Compound & Symmetry & Theory & Result & measured \\
\hline
orthorhombic Be3CaO4 & #40 & r²SCAN & calculated density 2.83 g cm⁻³; formation energy with respect to competing phases 63 meV atom⁻¹; atomization energy per atom 6.06 eV atom⁻¹ & - \\
hexagonal BiRh3Sn2 & #191 & r²SCAN & calculated density 10.50 g cm⁻³; formation energy with respect to competing phases 60 meV atom⁻¹; atomization energy per atom 4.52 eV atom⁻¹; N(E_F) 0.42 per eV per atom & - \\
triclinic I10PtTb6 & #2 & r2SCAN+rVV10 & calculated density 6.36 g cm⁻³; formation energy with respect to competing phases -14 meV atom⁻¹ & - \\
monoclinic F32Ge7Hf3TcTi & #8 & r2SCAN+rVV10 & calculated density 4.54 g cm⁻³; formation energy with respect to competing phases 113 meV atom⁻¹; atomization energy per atom 4.94 eV atom⁻¹ & - \\
KSnCl3 & Pnma & r2SCAN+rVV10 & calculated density 2.95 g cm⁻³; formation energy with respect to competing phases 30 meV atom⁻¹; atomization energy per atom 3.30 eV atom⁻¹ & - \\
orthorhombic AgLiNa2O2 & #72 & r²SCAN & calculated density 4.06 g cm⁻³; formation energy with respect to competing phases 85 meV atom⁻¹; atomization energy per atom 3.26 eV atom⁻¹ & - \\
Cs16Li16Co7O28(PO4) & P1 & r2SCAN+U & calculated density 4.46 g cm⁻³; formation energy with respect to competing phases 17 meV atom⁻¹ & - \\
trigonal GaNi2Sn2 & #164 & r²SCAN & calculated density 8.41 g cm⁻³; formation energy with respect to competing phases 150 meV atom⁻¹; atomization energy per atom 3.84 eV atom⁻¹; N(E_F) 0.53 per eV per atom & - \\
nickel orthosilicate olivine & - & r2SCAN+U+rVV10 & calculated density 4.94 g cm⁻³; formation energy with respect to competing phases 10 meV atom⁻¹ & density 4.933 g/cm³ (olivine, single crystal, 298 K) \\
tetragonal C4ReTa4 & #87 & r²SCAN & calculated density 15.03 g cm⁻³; formation energy with respect to competing phases 92 meV atom⁻¹; atomization energy per atom 8.30 eV atom⁻¹; N(E_F) 0.30 per eV per atom & - \\
cubic AsLa3Te3 & #198 & GGA-PBEsol & calculated density 7.01 g cm⁻³; formation energy with respect to competing phases -5 meV atom⁻¹ & - \\
tetragonal As2GeS2Zn3 & #115 & r²SCAN & calculated density 4.76 g cm⁻³; formation energy with respect to competing phases 30 meV atom⁻¹; atomization energy per atom 3.05 eV atom⁻¹ & - \\
monoclinic PbS4Tl2Zr & #15 & r2SCAN+rVV10 & calculated density 6.82 g cm⁻³; formation energy with respect to competing phases -10 meV atom⁻¹; atomization energy per atom 4.31 eV atom⁻¹ & - \\
Bi3GeVMoO12 & P21/m & r²SCAN & calculated density 6.15 g cm⁻³; formation energy with respect to competing phases 39 meV atom⁻¹; atomization energy per atom 4.90 eV atom⁻¹ & - \\
cubic C16Si15Ti & #217 & r²SCAN & calculated density 3.27 g cm⁻³; formation energy with respect to competing phases 73 meV atom⁻¹; atomization energy per atom 6.41 eV atom⁻¹ & - \\
trigonal B2F6Te & #152 & r2SCAN+rVV10 & calculated density 2.72 g cm⁻³; formation energy with respect to competing phases 50 meV atom⁻¹; atomization energy per atom 4.90 eV atom⁻¹ & - \\